crystal; space group; case; method; remark; result
bcc V; -; substitutional nickel impurity, 1 of 32 replaced; DFT-r2SCAN; -; density of states within about 0.4 eV of the Fermi level 1.476 states/eV per atom
monoclinic Sn2GeTe3Se; Cm; -; AM05; -; density of states within about 0.4 eV of the Fermi level 0.382 states/eV per atom
orthorhombic Pd3B; Pnma; -; rev-vdW-DF2; -; density of states within about 0.4 eV of the Fermi level 0.391 states/eV per atom
tetragonal In2Pt9W; P4/mmm; -; TASK; -; density of states within about 0.4 eV of the Fermi level 0.447 states/eV per atom
Ti4Nb4Rh; I4/mmm; V substituting for Nb, 1 in 12; DFT-HSE06; -; density of states within about 0.4 eV of the Fermi level 1.010 states/eV per atom
TaRuCo2; I4/mmm; -; DFT-HSE06; -; density of states within about 0.4 eV of the Fermi level 0.560 states/eV per atom
tetragonal CuIrO4; I41md; -; DFT-r2SCAN; -; density of states within about 0.4 eV of the Fermi level 0.557 states/eV per atom
triclinic Cu4Ag3; P1; neutral vacancy on the silver sublattice (next to 5 Ag and 7 Cu), cell size N_atoms = 35; DFT-PBEsol; -; density of states within about 0.4 eV of the Fermi level 0.299 states/eV per atom
Ti3S4Se2; P3m1; neutral S vacancy (site 4 of 4), 36-atom cell; DFT-r2SCAN; -; density of states within about 0.4 eV of the Fermi level 0.440 states/eV per atom
hexagonal Rh3YB2; P6/mmm; sulfur-for-boron substitution, 1 of 12 replaced; r²SCAN-L; -; density of states within about 0.4 eV of the Fermi level 0.362 states/eV per atom
tetragonal Nb5Te4; I4/m; antimony-for-niobium substitution (7-fold site), 1 of 15 replaced; DFT-PBEsol; -; density of states within about 0.4 eV of the Fermi level 0.634 states/eV per atom
A15 RhCr3; -; -; DFT-r2SCAN; doubtful: the cells may be in different spin or electronic states, so their differences needn't come from the stated change; density of states within about 0.4 eV of the Fermi level 1.377 states/eV per atom
cubic BiTi3; Pm-3n; neutral vacancy on the titanium sublattice, cell size N_atoms = 32; DFT-r2SCAN; -; density of states within about 0.4 eV of the Fermi level 1.344 states/eV per atom
infinite-layer NiLaO2; -; barium-for-lanthanum substitution, 1 of 8 replaced; optB86b-vdW+SOC; -; "density of states within about 0.4 eV of the Fermi level 0.291 states/eV per atom; largest orbital moment on one atom, in size 0.036 μB"
Heusler AlRu2Nb; -; chromium-for-aluminum substitution, 1 of 8 replaced; r²SCAN+rVV10; -; "density of states within about 0.4 eV of the Fermi level 0.186 states/eV per atom; spin polarisation near the Fermi level 59.06 %; net spin moment of the cell 2.994 μB; largest spin moment on one atom 2.925 μB"
rhombohedral Pt6Sr2BP; R-3m; neutral phosphorus self-interstitial, cell size N_atoms = 30; AM05; -; density of states within about 0.4 eV of the Fermi level 0.384 states/eV per atom
tetragonal RhNb14Ta; P4/mmm; neutral vacancy on the niobium sublattice (site 3 of 5), cell size N_atoms = 32; DFT-PBEsol; -; density of states within about 0.4 eV of the Fermi level 1.066 states/eV per atom
tetragonal RuTi2; I4/mmm; -; DFT-HSE06; -; density of states within about 0.4 eV of the Fermi level 0.723 states/eV per atom
L10 FeNi; -; tungsten-for-iron substitution, 1 of 16 replaced; DFT-PBEsol; -; "density of states within about 0.4 eV of the Fermi level 0.801 states/eV per atom; spin polarisation near the Fermi level -25.07 %; net spin moment of the cell 45.46 μB; largest spin moment on one atom 2.617 μB"
cubic Bi3ScBa4O12; Im-3m; lead-for-bismuth substitution, 1 of 6 replaced; vdW-DF-cx; doubtful: the cells may differ in a second way, such as a distortion that only some of them made, so their differences needn't come from the stated change; density of states within about 0.4 eV of the Fermi level 0.119 states/eV per atom
C54 TiSi2; Fddd; magnesium-for-titanium substitution, 1 of 12 replaced; DFT-r2SCAN; -; density of states within about 0.4 eV of the Fermi level 0.358 states/eV per atom
monoclinic Rh2MgCaGe2; C2/m; -; r²SCAN-L; -; density of states within about 0.4 eV of the Fermi level 0.466 states/eV per atom
tetragonal Ni2PdCo; P4/mmm; manganese-for-cobalt substitution, 1 of 8 replaced; DFT-PBEsol; -; "density of states within about 0.4 eV of the Fermi level 1.227 states/eV per atom; spin polarisation near the Fermi level -49.00 %; net spin moment of the cell 27.63 μB; largest spin moment on one atom 3.025 μB"
trigonal Ni2Pd5Co3; P3m1; -; WC; -; "density of states within about 0.4 eV of the Fermi level 1.231 states/eV per atom; spin polarisation near the Fermi level -59.58 %; largest spin moment on one atom 1.966 μB"